First-principles data

Q: What does rev-vdW-DF2 give for the (10-13) surface of VSi2 (P6222) (outer planes as cut: Si/Si2/V/Si2 at depths of 0.0/0.3/0.6/0.9 Å) (remark: not checked against measurements)?
A: The electron work function is 4.86 eV.
In the lab, VSi2 (P6222) shows a work function of 3.2 eV (298 K).

Q: What does GGA-PBEsol give for a pseudomorphic double layer of silver on the (110) surface of tungsten (remark: the added element's arrangement is assumed)?
A: The electron work function is 4.43 eV.

Task: estimate the optB88-vdW//rev-vdW-DF2 result for the (100) surface plane of cubic AlRu (Pm3̄m) (outer planes as cut: Al/Ru/Al/Ru at depths of 0.0/1.5/3.0/4.5 Å) (remark: not checked against measurements).
Answer: electron work function 3.36 eV

Task: estimate the r2SCAN+rVV10//rev-vdW-DF2 result for the (213) surface plane of tetragonal MoSi₂ (I4/mmm) (axes: 3.2 × 3.2 × 7.9 Å) (remark: not checked against measurements).
Answer: electron work function 4.26 eV
In the lab, MoSi2 (I4/mmm) shows a work function of 4.73 eV.